DFT results

With PBEsol, we obtain for B2 ScCd (Pm-3m) a ΔH_f of -0.3 eV/atom.
With PBE, we obtain for a HfTa2C3(10-10) slab (P-3m1) (5.5 Å film) a work function Φ of 4.7 eV.
With HSE06@PBE, we obtain for 3R-molybdenum(IV) sulfide (R3m) a computed smallest valence-to-conduction band gap at the same k-point of 2.280 eV.
With PBE, we obtain for cerium replacing yttrium in Cs2AgYCl6 (Fm-3m) (1 in 4) (remark: doubtful: the result may have an error that comes from the set-up or the analysis) a computed E_gap (HOMO-LUMO) of 2.753 eV.